DFT results

According to DFT-HSE06, the Si-Zn pair (Si<sub>Ga</sub>–Zn<sub>Ga</sub>) in monoclinic InGaZnO<sub>4</sub> in No. 10 (Ga and Zn ordered in rows, charge +1, spin 1/2, about C1 symmetry, nucleus: O with 2 Ga at 1.91 to 2.14 Å and 2 Zn at 1.98 to 2.01 Å, 2.64 Å from the atom with the most spin) has a principal ¹⁷O hyperfine value (smallest in size) of -0.32 MHz, a principal ¹⁷O hyperfine value (middle in size) of -0.39 MHz, a principal ¹⁷O hyperfine value (largest in size) of -33.9 MHz and a core-polarization part of the isotropic ¹⁷O hyperfine coupling of 9.28 MHz.